First-principles data

| Compound | Symmetry | Functional | Remark | Conduction-band effective mass [m₀] |
|---|---|---|---|---|
| Sr2LuFeO6 | Fm-3m | r²SCAN | not the ground state | 0.87 |
| YScGaN3 | Imm2 | LDA (VWN) | - | 0.35 |